Calculations on a neutral P vacancy (site 2 of 4) in GaAlB2P4 (Pm) (64-atom cell, from the pure elements) with DFT-HSE06 (remark: doubtful: it includes the strain energy of another functional's geometry) yield an E_form of 4.2 eV.
With optB88-vdW, we obtain for a neutral vacant Ge site (Va(Ge)) in Sr2Pd3Ge (No. 166) (24-atom simulation cell, with respect to the elemental phases) (remark: doubtful: it includes the strain energy of another functional's geometry) an E_form of 2.1 eV.
Calculations on a neutral H interstitial (H(i)) in Pt6Zn8Al (No. 148) (30-atom simulation cell, with respect to the elemental phases) with DFT-PBEsol yield an E_form of 0.1 eV.
Calculations on a neutral vacant O site (Va(O)) (next to 1 Fe and 1 Zr) in Sr3ZrFe2O9 (No. 164) (45-atom simulation cell, with respect to the elemental phases) with BEEF-vdW (remark: doubtful: it includes the strain energy of another functional's geometry) yield an E_form of 2.0 eV.
Calculations on a neutral Zr vacancy in CaZrFe4Si4 (P4/mmm) (40-atom cell, from the pure elements) with OFR2 (remark: doubtful: it includes the strain energy of another functional's geometry) yield an E_form of 4.4 eV.
Calculations on a neutral B interstitial in Mg4Au5Al (P4/mmm) (40-atom cell, from the pure elements) with BEEF-vdW (remark: doubtful: it includes the strain energy of another functional's geometry) yield an E_form of 2.6 eV.
Calculations on a neutral vacant N site (Va(N)) (next to 3 Al) in YGaAl2N4 (No. 6) (32-atom simulation cell, with respect to the elemental phases) with DFT-HSE06 yield an E_form of 4.6 eV.
Calculations on a neutral vacant Ru site (Va(Ru)) in RuPt2CuAl2 (No. 115) (24-atom simulation cell, with respect to the elemental phases) with DFT-PBEsol yield an E_form of 0.3 eV.
With DFT-r2SCAN, we obtain for neutral Ta on the vanadium site (Ta(V)) in Ta2VRu5 (No. 55) (32-atom simulation cell, with respect to the elemental phases) an E_form of -0.1 eV.
With MS-PBEl, we obtain for a neutral Sn-on-Ge antisite in GeSi3C3Sn (Pm) (32-atom cell, from the pure elements) (remark: doubtful: it includes the strain energy of another functional's geometry) an E_form of 2.1 eV.
With DFT (LDA), we obtain for a neutral Cl vacancy (3-fold site) in Y2NCl3 (Pbcn) (24-atom cell, from the pure elements) (remark: doubtful: it includes the strain energy of another functional's geometry) an E_form of 4.7 eV.
Calculations on a neutral N vacancy (site 5 of 6) in Sc5Al3N8 (P4mm) (32-atom cell, from the pure elements) with SevenNet-l3i5 (machine-learned potential) yield an E_form of 3.7 eV.
With PET-OMAD-S (machine-learned potential), we obtain for neutral Pd on the Sb site (Pd(Sb)) in Hf3Zr3PdSb2 (No. 157) (27-atom simulation cell, with respect to the elemental phases) an E_form of 1.5 eV.
With DFT-HSE06, we obtain for neutral Mg on the Hf site (Mg(Hf)) in MgHfAl2 (No. 123) (32-atom simulation cell, with respect to the elemental phases) (remark: doubtful: it includes the strain energy of another functional's geometry) an E_form of 1.5 eV.
With DFT-PBEsol, we obtain for a neutral native I interstitial (I(i)) in Sr2TlInI6 (No. 146) (30-atom simulation cell, with respect to the elemental phases) an E_form of -0.1 eV.
With OFR2, we obtain for a neutral vacant Mg site (Va(Mg)) in MgY2S4 (No. 36) (28-atom simulation cell, with respect to the elemental phases) (remark: doubtful: it includes the strain energy of another functional's geometry) an E_form of 5.5 eV.